* gaseous HfCp2F, name: bis(cyclopentadienyl)fluorohafnium: PBE0-D3(BJ)//ωB97X-D3(BJ) (remark: not checked against measurements) vertical ionization potential 5.87 eV, adiabatic ionisation energy 5.82 eV, adiabatic electron affinity 0.15 eV, E(neutral) − E(anion) at the anion's equilibrium geometry 0.23 eV
* gaseous RuF2Cl2, name: dichlorodifluororuthenium: B2GP-PLYP-D3(BJ)//ωB97X-D3(BJ) (remark: not checked against measurements; a ground state's spin is unsure) vertical ionization potential 10.30 eV, adiabatic ionisation energy 9.94 eV, vertical electron affinity 3.17 eV, adiabatic electron affinity 4.50 eV
* gaseous YMe3, name: trimethylyttrium: PBE0-D3(BJ)//ωB97X-D3(BJ) (remark: not checked against measurements) vertical ionization potential 8.18 eV, adiabatic ionisation energy 7.67 eV, vertical electron affinity 0.69 eV, adiabatic electron affinity 0.79 eV, E(neutral) − E(anion) at the anion's equilibrium geometry 0.86 eV
* gaseous MoO2Cl(OEt), name: chloro(ethoxo)dioxomolybdenum: PBE0-D3(BJ)//ωB97X-D3(BJ) (remark: not checked against measurements) vertical ionization potential 11.00 eV, vertical electron affinity 0.97 eV, adiabatic electron affinity 1.90 eV, E(neutral) − E(anion) at the anion's equilibrium geometry 2.65 eV
* gaseous P2H4, name: diphosphane: CCSD(T)//ωB97X-D3(BJ) vertical ionization potential 9.78 eV
* gaseous W(NH2), name: amidotungsten: PBE0-D3(BJ)//ωB97X-D3(BJ) (remark: not checked against measurements; a ground state's spin is unsure) vertical ionization potential 6.61 eV, adiabatic ionisation energy 6.60 eV, vertical electron affinity 0.53 eV, adiabatic electron affinity 0.61 eV
* gaseous GeH2(C2H4), name: (ethylene)dihydridogermanium: ωB97M-V//ωB97X-D3(BJ) (remark: not checked against measurements) vertical ionization potential 8.30 eV, adiabatic ionisation energy 7.80 eV, adiabatic electron affinity (AEA) for forming the rearranged anion 0.41 eV, E(neutral) − E(anion) at the rearranged anion geometry 1.30 eV
* gaseous BCl2(OSiH3), name: dichloro(siloxy)borane: PBE0-D3(BJ)//ωB97X-D3(BJ) (remark: not checked against measurements) vertical ionization potential 11.16 eV, adiabatic ionisation energy 10.41 eV
* gaseous HfCl3(OSiH3), name: trichloro(siloxo)hafnium: PBE0-D3(BJ)//ωB97X-D3(BJ) (remark: not checked against measurements) vertical ionization potential 11.00 eV, adiabatic ionisation energy 10.69 eV, adiabatic electron affinity 0.83 eV, E(neutral) − E(anion) at the anion's equilibrium geometry 2.29 eV
* gaseous AuCl3, name: gold trichloride: CCSD(T)//ωB97X-D3(BJ) (remark: not checked against measurements) vertical ionization potential 10.94 eV, adiabatic ionization energy (AIE) including structural rearrangement of the cation 10.06 eV, vertical electron affinity 4.13 eV, adiabatic electron affinity 4.48 eV, E(neutral) − E(anion) at the anion's equilibrium geometry 4.76 eV
* gaseous GaMe(NH2)2, name: diamido(methyl)gallium: PBE0-D3(BJ)//ωB97X-D3(BJ) vertical ionization potential 8.60 eV
* gaseous SiH3, name: silyl radical: CCSD(T)//ωB97X-D3(BJ) (remark: not checked against measurements) vertical ionization potential 8.84 eV, vertical electron affinity 0.90 eV, E(neutral) − E(anion) at the anion's equilibrium geometry 1.85 eV